First-principles data

Within r2SCAN meta-GGA, a substitutional nitrogen impurity (N_O) in amorphous In-Ga-Zn-O of composition In:Ga:Zn = 3:1:1 (at an O site originally bonded to Ga at 1.85 Å, Ga at 1.95 Å, In at 2.16 Å) (remark: a learned potential made the glass; not checked against measurements, and a related check on crystals missed; one site in one model; in a larger cell the conduction band may take its electrons) is found to have a transition level above valence band (+1/-1) of 1.21 eV.
A Zn atom (bonded to 3 O; to 4 O without the defect; 3.19 Å from the defect) at an O vacancy (charge +2; the missing O was bonded to 1 In, 1 Ga and 1 Zn; nearest metals Zn at 2.4 Å, Ga at 2.7 Å, In at 2.8 Å, Zn at 3.2 Å and Zn at 3.3 Å) in amorphous indium gallium zinc oxide with an atomic ratio of In:Ga:Zn = 5:1:6 was studied in r2SCAN meta-GGA (remark: not checked against measurements; a learned potential made the glass; without the cell's charged background, about 0.2 eV higher per unit of positive charge; with the core hole its sign may differ), where its initial-state Zn 1s binding-energy shift (relative to its element's mean in the defect-free film) equals 0.61 eV and its initial-state Zn 1s binding-energy shift (relative to the same atom without the defect) equals 0.18 eV.
Within r2SCAN+rVV10, one antimony atom on an unsupported 1T-phase TiS2 monolayer with one sulfur vacancy on the upper side (where it lands from below) (remark: this method missed its lab check) is found to have a height above the sheet's mid-plane of -3.00 Å.
A Ga atom (with a share of the trapped electrons; neighbours O at 1.81, 1.88 and 1.89 Å; nearest metal In at 2.58 Å; 2.74 Å from the defect) at interstitial H (charge -1; as a hydroxyl; nearest metals Ga at 2.6 Å, Ga at 2.6 Å, Ga at 2.7 Å, Ga at 2.8 Å and Ga at 2.8 Å) in amorphous In-Ga mixed oxide with a molar In-to-Ga ratio of 1:5 was studied in r2SCAN meta-GGA (remark: a learned potential made the glass; metals trap two of the electrons, and in HSE06 such forms are almost never as stable as charge +1; includes a lasting rearrangement of the glass), where its gain of s electrons in the atom's sphere (relative to the same atom without the defect) equals 0.07.
the cleavage of the Ge-H bond in GeH(GeH3)F-H (Ge cluster model) by aqueous OH⁻ (3 further explicit waters, etchant at 1 mol/L, associative path) was studied in ωB97M-V/SMD//B3LYP-D4 (remark: this method missed its lab check; rough, as its top isn't a saddle; ωB97M-V's barriers for Ge and SiGe are far above those from measured etch rates), where its gas-phase electronic part of the Gibbs energy barrier at 25 °C equals 107.9 kJ/mol, its continuum solvation part of the Gibbs energy barrier at 25 °C equals 2.2 kJ/mol, its zero-point part of the Gibbs energy barrier at 25 °C equals -13.3 kJ/mol, its thermal enthalpy part of the Gibbs energy barrier at 25 °C equals -2.1 kJ/mol and its entropic (-TΔS) part of the Gibbs energy barrier at 25 °C equals 2.7 kJ/mol.
Within r2SCAN + dilute-defect thermodynamics, Si on Zr's site in Zr2Si (space group I4/mcm) (remark: not checked against measurements) is found to have an effective formation energy at low temperature (stoichiometric crystal) of 2.51 eV.
V_O in a-InGaZnO4 (cooling rate 270 K/ps) (168-atom sample no. 6) was studied in DD-PBE0 + transition-state theory with r2SCAN prefactors (remark: a learned potential made the glass; not checked against measurements), where its activation energy of the defect's diffusivity (charge +2, 100 to 400 °C) equals 1.31 eV and its log10 of the diffusivity's Arrhenius prefactor in cm²/s (charge +2, 100 to 400 °C) equals -1.2.
Within r2SCAN with half a core hole, an O atom (neighbours In at 2.04 Å (which has 5 O), In at 2.06 Å (6 O), In at 2.09 Å (5 O)) in In2O3 in the amorphous state (defect-free, quenched sample 2, 1 eV broadening, energy scale calibrated to ZnO's measured peak) (remark: such values missed their lab check; a learned potential made the glass) is found to have an onset of the O K-edge absorption (where the cross-section reaches 0.25 Mb) of 531.30 eV, a centroid of the O K-edge absorption (over 528 to 548 eV) of 538.46 eV, a peak energy of the O K-edge absorption (1st of 2 peaks) of 533.8 eV and a peak energy of the O K-edge absorption (2nd of 2 peaks) of 537.7 eV.
Within LAK + Landauer transport, interstitial H solute at the Σ5 symmetric tilt grain boundary with boundary plane (210) and tilt axis [001] in L1_2-structured Al3Sc (2.68 solute atoms per nm²) (remark: the same calculation in r2SCAN missed its lab check on pure metals' clean boundaries; may not be converged) is found to have a specific resistance added to the clean boundary's of 0.24 fΩ m², a specific resistance of 1.80 fΩ m², a mean electron reflection probability of 50.9 % and a Landauer conductance per area of 0.2822 ×10¹⁵ S/m².
H2 adsorbed on a full inhibitor layer of iodoethane (bound by EtI + H* → C2H5* + HI; 4.5 per nm²) on a-Al2O3 slab with 7.2 surface OH per nm² (1.11 nm² cell) was studied in transition-state theory on HSE06-D3(BJ)//r2SCAN+rVV10 (remark: r2SCAN+rVV10 missed its lab check on layers' densities and losses; one patch of a glass that a learned potential made; the slab has a lower form), where its Arrhenius activation energy of molecular desorption (250 °C) equals 0.04 eV, its log10 of the rate constant of molecular desorption in s⁻¹ (150 °C) equals 12.6, its log10 of the rate constant of molecular desorption in s⁻¹ (250 °C) equals 12.8, its log10 of the rate constant of molecular desorption in s⁻¹ (350 °C) equals 12.8 and its log10 of the rate constant of molecular desorption in s⁻¹ (450 °C) equals 12.8.
Within r2SCAN+rVV10, Ba-doped SrTiO3 perovskite (5 Ba replacing Sr per 8 f.u.) (one quasi-random cell, stress-free, space group Cm, pseudocubic axes a ≤ b ≤ c) (remark: not checked against measurements) is found to have a lattice constant a of 3.963 Å, a lattice constant b of 3.964 Å, a lattice constant c of 3.964 Å, a volume per formula unit of 62.28 Å³, a mean bond angle at the anions that join octahedra of 173.5 degrees and a largest deviation of a cell angle from 90° of 0.1 degrees.
The reaction C (second layer) + Si (top layer) → C (top layer) + Si (second layer) (direct exchange between the top two layers; the two bonded atoms swap places directly, with no adatom or vacancy to help) on Si(001)-(2×1)-H surface with the in-plane lattice strained +3.0% from its unstrained value (2.51 nm² cell) was studied in rev-vdW-DF2//r2SCAN+rVV10 (remark: not checked against measurements), where its reaction energy equals -0.59 eV.
The reaction Si* + CH3COOH(g) → Si(CH3COO)* + H* (on O) at a top Si atom (originally bonded to 4 O) on a-SiO2 with free OH at 1.4 per nm² (1.45 nm² cell) was studied in r2SCAN+rVV10 (remark: not checked against measurements; one patch of a glass that a learned potential made; the site is in a strained three-membered ring; the surface is metastable, as it has a lower form), where its reaction energy of the ligand's uptake equals -1.88 eV.
gaseous Mg(NMe2)⁺ (triplet, cation of: (dimethylamido)magnesium) was studied in B2GP-PLYP-D3(BJ)//ωB97X-D3(BJ) (remark: a ground state's spin is unsure), where its electronic energy of the singlet relative to the triplet equals 0.05 eV.
An Al dopant on a Hf site next to a Sn dopant on a Hf site in monoclinic HfO2 (space group P21/c) (charge -1, atom: O with 1 Al at 1.92 Å, 1 Sn at 2.07 Å and 1 Hf at 2.14 Å, 1.9 Å from the defect) was studied in r2SCAN ΔSCF (remark: such values missed their lab check), where its core-level O 1s binding-energy shift (relative to the same site in the perfect crystal) equals -0.31 eV, its core-level O 1s binding-energy shift (relative to the mean over O's sites in the perfect crystal) equals -0.55 eV, its initial-state part of the O 1s shift (relative to the same site in the perfect crystal) equals -0.32 eV and its final-state (screening) part of the O 1s shift (relative to the same site in the perfect crystal) equals 0.01 eV.
Within LAK on r2SCAN geometries, a Zn atom (bonded to 4 O; 3.98 Å from the defect) at interstitial H (charge -1; as H on metal; nearest metals Ga at 1.7 Å, Ga at 1.7 Å, Ga at 2.8 Å, Ga at 3.1 Å and Zn at 3.3 Å) in amorphous indium gallium zinc oxide with an atomic ratio of In:Ga:Zn = 2:1:1 (remark: such values missed their lab check; a learned potential made the glass; usually not the lowest form at this charge) is found to have a quadrupole coupling C_Q of ⁶⁷Zn of 26.7 MHz.
Within optB88-vdW//PBE0-D3(BJ), the gas-phase reaction Pt(MeCp)(CH3)3 → Pt(CH3)2 + cyclo[C(CH3)CH(CH3)CHCHCH] (remark: not checked against measurements) is found to have a reaction enthalpy at 298 K of 121.2 kJ/mol.
the decomposition of chemisorbed or physisorbed CH3CH2CH2CH2 to surface-bound CH3CH2CH2CH and H on Al/Ni-terminated NiAl(110) was studied in RPBE//rev-vdW-DF2, where its activation barrier from the adsorbed reactant equals 0.85 eV.
A Nb dopant on a Si site in MoSi2 (space group I4/mmm) was studied in r2SCAN meta-GGA, where its relaxation volume (225-site supercell) equals 9.1 Å³, its distance from the defect atom to the nearest Mo atom equals 2.64 Å and its Bader charge of the Nb defect atom equals 1.01 e.
gaseous VBr3⁻ (quartet, anion of: vanadium tribromide) was studied in ωB97X-D3(BJ), where its V-Br distance (center to ligand) equals 2.449 Å and its Br-V-Br angle equals 118 degrees.
Within optB88-vdW//rev-vdW-DF2, the dissociation of adsorbed CH3CCH to adsorbed CH3CC and H on Sc/Si-terminated ScSi(010) (unit cell with c < a < b) (remark: not checked against measurements) is found to have a reaction energy (each species adsorbed separately) of -0.04 eV.
the gas-phase dissociation ZrCl2(NEt2)⁺ (rearranged) → ZrCl(NEt2)⁺ (rearranged) + Cl was studied in ωB97M-V//ωB97X-D3(BJ) (remark: not checked against measurements), where its dissociation energy at 0 K equals 4.68 eV.
Within transition-state theory on PBE0-D3(BJ), the gas-phase reaction Sc(vinyl)3 → ScH(vinyl)2 + C2H2 (remark: not checked against measurements; the saddle lies below the separated products) is found to have a log10 of the high-pressure rate constant in s⁻¹ (200 °C) of -6.2, a log10 of the high-pressure rate constant in s⁻¹ (300 °C) of -2.1 and a log10 of the high-pressure rate constant in s⁻¹ (400 °C) of 0.8.
Within B2GP-PLYP-D3(BJ)//ωB97X-D3(BJ), the electron-induced loss of a singly charged chlorine cation from gas-phase C2F5Cl leaving neutral C2F5 and 2 free electrons (parent molecule: chloropentafluoroethane) (remark: this method's mean absolute error is over its lab check's limit) is found to have a thermochemical threshold energy at 0 K of 16.37 eV.
Within LC-ωPBE-D3(BJ)/SMD//B3LYP-D4, Si-Si scission by HF2⁻(aq) (Si model cluster: Si(SiH3)(OH)F-SiH3) (3 further explicit waters, etchant at 1 mol/L, an alternative to the lowest path found, associative path) (remark: this method missed its lab check) is found to have a Gibbs energy barrier at 25 °C (largest rise from the reactants or any minimum reached first) of 76.9 kJ/mol.
Within DFT-LDA, yttrium-doped wurtzite AlN (8.33% of cation sites) with dopants only in alternate basal planes (stress-free, Al44Y4N48 cell, single domain) (remark: not checked against measurements) is found to have a piezoelectric constant e33 of 1.75 C/m², a piezoelectric constant e31 of -0.69 C/m², a piezoelectric constant e15 of -0.41 C/m² and a piezoelectric constant e31,f of a clamped film of -1.32 C/m².
Within PBEsol on rescaled r2SCAN geometries, a B interstitial in Al (space group Fm-3m) (under 1 bar each of B2H6 and H2, if no compound forms) (remark: the same calculation in r2SCAN missed its lab check on heats of solution) is found to have a log10 of the solubility in B atoms per host atom (100 °C) of -13.3 and a log10 of the solubility in B atoms per host atom (400 °C) of -5.1.
Within ωB97M-V//r2SCAN+rVV10 with a CCSD(T) cluster correction, the reaction SiH2Cl* → SiH* + HCl(g) (elimination from an adsorbed fragment; the group's Cl leaves with one of its own H atoms) at two bonded surface atoms (Ge-SiH2Cl and Ge-H) on hydrogen-passivated silicon (110) surface outside the reaction site (1.25 nm² cell) (remark: not checked against measurements) is found to have a reaction energy (to the separated products) of 3.04 eV, a reaction energy (to the adsorbed products, before desorption) of 2.90 eV and a desorption energy of the gaseous product of 0.13 eV.
Within optB88-vdW//r2SCAN+rVV10, the reaction [C4H9O3P]H* + MoO2Cl2 → [C4H9O3P]MoO2Cl* + HCl at a full inhibitor layer of butylphosphonic acid (bound by BuPO3H2 + H* → PC4H10O3* + H2; 5.1 per nm²) on 2×1-reconstructed Si(100) with both atoms of each dimer terminated by one H apiece (1.18 nm² cell) (remark: not checked against measurements; a chelated product may be lower) is found to have a reaction energy (from the separated reactants to the separated products) of 1.52 eV.
Within RPBE, Ir (space group Fm-3m) (under a constant hydrostatic pressure of 8 GPa, in tension along [111], other stresses relaxed, stress and strain counted from the hydrostatic state) (remark: not checked against measurements; in r2SCAN an instability sets in before the peak) is found to have an ideal tensile strength (first peak of the true stress) of 50.4 GPa and an engineering tensile strain at the peak stress of 17.5 %.
Within r2SCAN meta-GGA, PdBi (space group P63/mmc) (r2SCAN structure) is found to have a product ρλ of resistivity and mean free path (constant mean free path, along a) of 9.88 ×10⁻¹⁶ Ω m², a product ρλ of resistivity and mean free path (constant mean free path, along c) of 11.9 ×10⁻¹⁶ Ω m² and a product ρλ of resistivity and mean free path (constant mean free path, from the conductivity's mean over directions) of 10.5 ×10⁻¹⁶ Ω m².
Within r2SCAN + Boltzmann transport with a constant mean free path, D022 Al3Nb (space group I4/mmm) (r2SCAN structure) (remark: not checked against measurements) is found to have a transverse orbital magnetoresistance Δρ/ρ (averaged over three axes, with field times mean free path at 100 T nm) of 2.3 %, a transverse orbital magnetoresistance Δρ/ρ (averaged over three axes, with field times mean free path at 1000 T nm) of 80 %, a longitudinal orbital magnetoresistance Δρ/ρ (averaged over three axes, with field times mean free path at 100 T nm) of 0.39 % and a longitudinal orbital magnetoresistance Δρ/ρ (averaged over three axes, with field times mean free path at 1000 T nm) of 5.9 %.